formula	symmetry	functional	asymmetry parameter of the electric field gradient at Al	magnitude of e²qQ/h at the Al site [MHz]	max. NQR freq. (Al) [MHz]
AlMgSc	P6₃/mmc, #194	r2SCAN	0.00	1.57	0.471
AlCuSc₄Zn₂	R-3m, #166	r2SCAN	0.00	1.48	0.444